First-principles data

At the LDA (CP2K, on a learned potential's structure) level, the O-doped Cu Σ5(100) twist boundary (tight substitutional site) shows a specific resistance of 0.478 fΩ m².
At the r2SCAN (our DFT code, on a learned potential's structure, cutoff ev: 550, lead ang: 28, mesh ang: 28, transmission mesh ang: 180) level, a (10-13) grain boundary in Ru with C in hole 1 shows a specific resistance of 0.381 fΩ m².